Calculated properties

Al2Si2SbP in Pc, 2 + 2 superlattice; hybrid DFT (HSE06); mean electron mass 0.35 electron masses
TiGaRuIr in R-3m, 2 + 2 superlattice; DFT (PBEsol); mean electron mass 0.94 electron masses